MgCo6Si4Ge2 (P3m1), +2% biaxial strain in the (0001) plane
functional: DFT-r2SCAN
electronic density of states near the Fermi level (within about 0.4 eV): 0.390 states/eV per atom
strain energy: 12.89 meV per atom
average in-plane stress (tensile positive): 7.643 GPa